DFT results

compound  symmetry  theory  magnetization M [μ_B/atom]
Ca2MnOsO6  P21/c  DFT-PBE  0.10